First-principles data

| Formula | System | Theory | Remark | Result |
|---|---|---|---|---|
| t-Hf0.5Zr0.5O2 (P42/nmc) | zero pressure, one Hf16Zr16O64 SQS | r2SCAN+rVV10 | - | mean Z* of Hf 5.32 e; mean Z* of Zr 5.40 e; mean Z* of O -2.68 e |
| sub-stoichiometric tetragonal HfO2 (P42/nmc) with 1.56% uncompensated vacancies on O sites | coherent with the polar phase's (111) plane at +2% biaxial strain, in its own energetically preferred orientation, Hf32O63 simulation cell | r2SCAN+rVV10 | the tetragonal cell is distorted, and is tetragonal only on average | mean Z* of Hf 5.15 e; mean Z* of O -2.62 e |